DFT results

Cu3Au-type HfPt₃ by MS-PBEl -> E_f -1.16 eV per atom; vs lab value: HfPt3 (P63/mmc): formation enthalpy = -513 kJ/mol (298 K)
gallium vanadate [C2/m, No. 12] by HSE06 -> E_f -2.17 eV per atom